We ran DFT (PBEsol) on tetragonal YLuH4 in P4/mmm (m/n superlattice, m = 1, n = 1) and found that its E_f is -0.77 eV/atom. We ran PET-OMAD-S (machine-learned potential) on monoclinic GaAl2BN4 in Pm and found that its bulk modulus K is 217 GPa.